{"compound": "InGaO3", "space_group": "Cmc21", "method": "MACE-MPA-0+D3(BJ) (machine-learned potential)", "remark": "without LO-TO splitting", "maximum zone-center phonon frequency (no LO-TO splitting) [cm^-1]": 668}